Computed values

When a neutral Pt vacancy in Sc2PtSn [P21/m] (32-atom cell) is calculated with r²SCAN, the average outward movement of the atoms coordinating the defect site is 0.067 Å and the maximum change in position of a host atom is 0.481 Å.
When a neutral Sc vacancy defect (VSc) (site 5 of 6) in YSc6InN8 [R3m] (48-atom cell) is calculated with r²SCAN, the average outward movement of the atoms coordinating the defect site is 0.163 Å and the maximum change in position of a host atom is 0.175 Å.
We ran r²SCAN on a neutral Se vacancy defect (VSe) (site 1 of 2) in La4SSe5 [Immm] (30-atom cell) and found that its average outward movement of the atoms coordinating the defect site is 0.100 Å and its maximum change in position of a host atom is 0.105 Å.
When a neutral Ta antisite on the Nb site (TaNb) (site 2 of 2) in Ta3Nb2CrC6 [P3m1] (48-atom cell) is calculated with r²SCAN, the average outward movement of the atoms coordinating the defect site is -0.015 Å and the maximum change in position of a host atom is 0.017 Å.
When a neutral In vacancy in Pd8In2Bi [P4/mmm] (33-atom cell) is calculated with r²SCAN, the average outward movement of the atoms coordinating the defect site is -0.033 Å and the maximum change in position of a host atom is 0.071 Å.
We ran r2SCAN+D3(BJ) on a neutral Sn antisite on the Pd site (SnPd) in PdSnS4 [C2/m] (36-atom cell) and found that its average outward movement of the atoms coordinating the defect site is 0.155 Å and its maximum change in position of a host atom is 0.166 Å.
We ran PBEsol on a neutral Al vacancy defect (VAl) in LaInAl [P-6m2] (36-atom cell) (remark: doubtful: the cell's symmetry or starting geometry may have kept it from a lower structure) and found that its average outward movement of the atoms coordinating the defect site is -0.098 Å and its maximum change in position of a host atom is 0.442 Å.
When a neutral Sr vacancy defect (VSr) (site 2 of 3) in Sr3CaAg4 [P4/mmm] (32-atom cell) is calculated with r²SCAN, the average outward movement of the atoms coordinating the defect site is -0.265 Å and the maximum change in position of a host atom is 2.293 Å.
When a neutral Zn vacancy defect (VZn) in SrCa2ZnN [P4/mmm] (30-atom cell) is calculated with r²SCAN, the average outward movement of the atoms coordinating the defect site is 0.060 Å and the maximum change in position of a host atom is 0.214 Å.
We ran r²SCAN on a neutral Al vacancy (10-fold site) in Ca3Ag4Al7 [P-1] (28-atom cell) and found that its average outward movement of the atoms coordinating the defect site is -0.038 Å and its maximum change in position of a host atom is 0.156 Å.
When a neutral Al antisite on the Ga site (AlGa) (next to 2 As and 2 P) in Ga3Al4PAs6 [Cm] (28-atom cell) is calculated with r²SCAN, the average outward movement of the atoms coordinating the defect site is -0.001 Å and the maximum change in position of a host atom is 0.004 Å.
When a neutral Mg vacancy defect (VMg) in MgSn3 [I4/mmm] (32-atom cell) is calculated with r²SCAN, the average outward movement of the atoms coordinating the defect site is -0.037 Å and the maximum change in position of a host atom is 0.058 Å.
When a neutral Mo vacancy defect (VMo) in HfMoCr4 [F-43m] (24-atom cell) is calculated with r²SCAN, the average outward movement of the atoms coordinating the defect site is -0.005 Å and the maximum change in position of a host atom is 0.113 Å.
When a neutral Ag-on-Ba antisite in BaAg2GeS4 [I222] (32-atom cell) is calculated with r²SCAN, the average outward movement of the atoms coordinating the defect site is 0.023 Å and the maximum change in position of a host atom is 0.411 Å.
We ran r²SCAN on a neutral Ga vacancy defect (VGa) (site 4 of 7) in Ga7NP2As4 [P1] (28-atom cell) and found that its average outward movement of the atoms coordinating the defect site is -0.251 Å and its maximum change in position of a host atom is 0.740 Å.
When a neutral Ca vacancy in Ca2PtAl3 [P63/mmc] (36-atom cell) is calculated with r²SCAN, the average outward movement of the atoms coordinating the defect site is -0.030 Å and the maximum change in position of a host atom is 0.184 Å.
When a neutral Zn antisite on the Cd site (ZnCd) in MgCdZnO3 [C2/m] (36-atom cell) is calculated with HSE06, the average outward movement of the atoms coordinating the defect site is -0.103 Å and the maximum change in position of a host atom is 0.152 Å.
We ran r²SCAN on a neutral Y vacancy (next to 4 Ge and 3 Pd) in Y4Pd3Ge [Pmm2] (32-atom cell) and found that its average outward movement of the atoms coordinating the defect site is 0.010 Å and its maximum change in position of a host atom is 0.174 Å.
When a neutral Si antisite on the Co site (SiCo) (next to 4 Co, 4 Ir and 5 Si) in IrCo3Si2 [Pmc2_1] (24-atom cell) is calculated with r²SCAN, the average outward movement of the atoms coordinating the defect site is 0.013 Å and the maximum change in position of a host atom is 0.448 Å.
When a neutral Pt vacancy (site 3 of 4) in MoPt9Cu2 [P4/mmm] (48-atom cell) is calculated with r²SCAN, the average outward movement of the atoms coordinating the defect site is -0.047 Å and the maximum change in position of a host atom is 0.054 Å.
When a neutral Pd vacancy defect (VPd) in CmPd3 [Pm-3m] (32-atom cell) is calculated with PBEsol, the average outward movement of the atoms coordinating the defect site is -0.018 Å and the maximum change in position of a host atom is 0.074 Å.
When a neutral Al antisite on the Au site (AlAu) (4-fold site) in LaAu4ZnAl2 [R-3m] (32-atom cell) is calculated with r²SCAN, the average outward movement of the atoms coordinating the defect site is 0.141 Å and the maximum change in position of a host atom is 0.264 Å.
We ran r²SCAN on a neutral vanadium antisite on the Mn site in V2MoMn [P4/mmm] (32-atom cell) and found that its average outward movement of the atoms coordinating the defect site is 0.038 Å and its maximum change in position of a host atom is 0.038 Å.
We ran r²SCAN on a neutral O vacancy defect (VO) (next to 1 Fe and 1 Ta) in barium iron tantalate (Ba2FeTaO6) [P4/mmm] (30-atom cell) (remark: not the ground state) and found that its average outward movement of the atoms coordinating the defect site is -0.002 Å and its maximum change in position of a host atom is 0.152 Å.
When a neutral Si antisite on the vanadium site (Si_V) in TaVSi [P-62m] (27-atom cell) is calculated with r²SCAN, the average outward movement of the atoms coordinating the defect site is -0.010 Å and the maximum change in position of a host atom is 0.087 Å.
We ran HSE06 on a neutral O vacancy defect (Va_O) in K2H2VOF5 [C2/c] (44-atom cell) and found that its average outward movement of the atoms coordinating the defect site is -0.637 Å and its maximum change in position of a host atom is 0.660 Å.
When a neutral Sn vacancy defect (VSn) in SnGe6Si [R3] (32-atom cell) is calculated with r²SCAN, the average outward movement of the atoms coordinating the defect site is -0.190 Å and the maximum change in position of a host atom is 0.519 Å.
We ran r²SCAN on a neutral Al vacancy defect (VAl) in Mg4AlSn [P4/mmm] (24-atom cell) and found that its average outward movement of the atoms coordinating the defect site is 0.053 Å and its maximum change in position of a host atom is 0.058 Å.
When a neutral Te antisite on the Bi site (TeBi) (site 1 of 3) in Ge2Bi3SbTe8 [P1] (28-atom cell) is calculated with r2SCAN+rVV10, the average outward movement of the atoms coordinating the defect site is 0.015 Å and the maximum change in position of a host atom is 0.364 Å.
When a neutral Fe vacancy defect (VFe) in FePt2Ni5 [Cmmm] (32-atom cell) is calculated with PBEsol, the average outward movement of the atoms coordinating the defect site is -0.017 Å and the maximum change in position of a host atom is 0.061 Å.
When a neutral H vacancy defect (VH) in Cu2PtC6N8H6 [P-3m1] (69-atom cell) is calculated with r2SCAN+D3(BJ), the average outward movement of the atoms coordinating the defect site is -0.050 Å and the maximum change in position of a host atom is 0.921 Å.
We ran HSE06 on a neutral H vacancy (site 2 of 2) in K3H2GeNO3 [P-1] (40-atom cell) and found that its average outward movement of the atoms coordinating the defect site is 0.227 Å and its maximum change in position of a host atom is 0.237 Å.